DFT results

CuCo4Sc3 in R-3m
functional: DFT-PBEsol
density of states within about 0.2 eV of the Fermi level: 0.792 states/eV per atom

Co3Si in Pm-3m
functional: SCAN
density of states within about 0.2 eV of the Fermi level: 0.608 states/eV per atom
mean Fermi velocity: 3.413 10⁵ m/s
spin polarisation near the Fermi level: -23.10 %
largest spin moment on one atom: 1.571 μB

TaPt2Al3 in P4/mmm, on the lattice of TaCo2Al3
functional: DFT-PBEsol
density of states within about 0.2 eV of the Fermi level: 0.385 states/eV per atom

PdZr in P4/nmm, on the lattice of NbPd
functional: MS-PBEl
density of states within about 0.2 eV of the Fermi level: 0.776 states/eV per atom

TaTi4C5 in I4/m, at 15 GPa
functional: r2SCAN+SOC
density of states within about 0.2 eV of the Fermi level: 0.192 states/eV per atom

AlZnNd in P-62m
functional: DFT-r2SCAN
density of states within about 0.2 eV of the Fermi level: 0.673 states/eV per atom
spin polarisation near the Fermi level: 28.82 %
largest spin moment on one atom: 2.960 μB

Ti4NiGaN2 in P-6m2
functional: DFT-PBEsol
density of states within about 0.2 eV of the Fermi level: 0.715 states/eV per atom

WNb2TaC4 in R3m
functional: r2SCAN+rVV10
density of states within about 0.2 eV of the Fermi level: 0.335 states/eV per atom

Mo4WNb2 in Fmm2, +2.4% uniaxial strain along [010]
functional: DFT-PBEsol
density of states within about 0.2 eV of the Fermi level: 0.551 states/eV per atom
energy relative to the unstrained cell: 6.827 meV/atom
uniaxial stress, positive in tension: 5.852 GPa

RuP in Pnma, at 12 GPa
functional: DFT-r2SCAN
density of states within about 0.2 eV of the Fermi level: 0.483 states/eV per atom

ordered Mg0.25Cd0.25Hg0.5Se in P4mm
functional: DFT-PBEsol
density of states within about 0.2 eV of the Fermi level: 0.398 states/eV per atom

LuTe in P-6m2
functional: DFT-r2SCAN
density of states within about 0.2 eV of the Fermi level: 0.978 states/eV per atom
mean Fermi velocity: 3.847 10⁵ m/s

PtPd2V3 in P4/mmm, +0.8% uniaxial strain along [110]
functional: DFT-HSE06
density of states within about 0.2 eV of the Fermi level: 0.530 states/eV per atom
energy relative to the unstrained cell: 0.398 meV/atom
uniaxial stress, positive in tension: 1.244 GPa

WNi4Pd2Zn in P-4m2
functional: DFT-PBEsol
density of states within about 0.2 eV of the Fermi level: 0.298 states/eV per atom

SnMoS2Se2 in Pm, at 8 GPa
functional: r2SCAN+rVV10
density of states within about 0.2 eV of the Fermi level: 0.429 states/eV per atom

ordered Sr0.5Ca0.5Sn2 in P2/m
functional: DFT-HSE06
remark: doubtful
density of states within about 0.2 eV of the Fermi level: 0.099 states/eV per atom

Cr3Ge in Fm-3m
functional: LDA (VWN)
density of states within about 0.2 eV of the Fermi level: 1.093 states/eV per atom
mean Fermi velocity: 2.659 10⁵ m/s
largest spin moment on one atom: 0.000 μB

La2Li3AlGa4 in P-4m2
functional: PBEsol+D3
density of states within about 0.2 eV of the Fermi level: 0.625 states/eV per atom

GaNb2C MAX phase in P63/mmc
functional: DFT-r2SCAN
density of states within about 0.2 eV of the Fermi level: 0.421 states/eV per atom

GaBi in I4/m, at 2 GPa
functional: DFT-r2SCAN
remark: doubtful
density of states within about 0.2 eV of the Fermi level: 0.451 states/eV per atom

Mo2VTi2 in R-3m, at 6 GPa
functional: DFT-r2SCAN
density of states within about 0.2 eV of the Fermi level: 1.201 states/eV per atom

GaTlCa2N2 in P4mm
functional: DFT-PBEsol
remark: doubtful: the k-mesh, or the interpolation on it, may be too coarse
density of states within about 0.2 eV of the Fermi level: 0.133 states/eV per atom

Mg3Au4Mn in I4/mmm, +2.25% biaxial strain in the (001) plane
functional: DFT-r2SCAN
density of states within about 0.2 eV of the Fermi level: 0.313 states/eV per atom
spin polarisation near the Fermi level: -13.71 %
largest spin moment on one atom: 4.210 μB
energy relative to the unstrained cell: 2.877 meV/atom
mean in-plane stress, positive in tension: 1.245 GPa

Ni5Ge in C2/m, +2% biaxial strain in the (100) plane
functional: DFT-r2SCAN
density of states within about 0.2 eV of the Fermi level: 0.984 states/eV per atom
spin polarisation near the Fermi level: -56.24 %
largest spin moment on one atom: 0.463 μB
energy relative to the unstrained cell: 9.811 meV/atom
mean in-plane stress, positive in tension: 6.926 GPa

FeYO3 in R-3c
functional: DFT (LDA)
density of states within about 0.2 eV of the Fermi level: 0.735 states/eV per atom
spin polarisation near the Fermi level: -58.15 %
largest spin moment on one atom: 2.819 μB

Cd3Sn2Se2Te3 in Imm2, on the lattice of Sn2Ge3Se2Te3
functional: DFT-PBEsol
density of states within about 0.2 eV of the Fermi level: 0.198 states/eV per atom

PdMoTiTa in P4mm, +4.5% shear strain between [100] and [001]
functional: DFT-r2SCAN
density of states within about 0.2 eV of the Fermi level: 0.729 states/eV per atom
mean Fermi velocity: 3.576 10⁵ m/s
energy relative to the unstrained cell: 5.536 meV/atom
shear stress: 2.515 GPa

LaZn2GeC in Cmcm, +1.6% biaxial strain in the (001) plane
functional: DFT (LDA)
density of states within about 0.2 eV of the Fermi level: 0.416 states/eV per atom

Pd8Hf in I4/mmm
functional: DFT-HSE06
density of states within about 0.2 eV of the Fermi level: 0.589 states/eV per atom

Co4WTi5 in P4/mmm, at 10 GPa
functional: DFT-r2SCAN
density of states within about 0.2 eV of the Fermi level: 0.942 states/eV per atom

WSTe in P2/m
functional: r2SCAN+rVV10
density of states within about 0.2 eV of the Fermi level: 0.337 states/eV per atom
shear modulus (Hill average): 37.61 GPa
Young's modulus (Hill average): 88.87 GPa
Poisson's ratio (Hill average): 0.181

inverse Heusler CoFe2Si in F-43m
functional: GAM
density of states within about 0.2 eV of the Fermi level: 0.684 states/eV per atom
mean Fermi velocity: 3.616 10⁵ m/s
spin polarisation near the Fermi level: -38.47 %
largest spin moment on one atom: 2.803 μB